Computed values

| crystal | space group | system | functional | computed min. direct gap [eV] |
|---|---|---|---|---|
| Sc4Se3SCl4 | Fmm2 | -2% biaxial strain in the (001) plane | DD-RSH-CAM | 2.946 |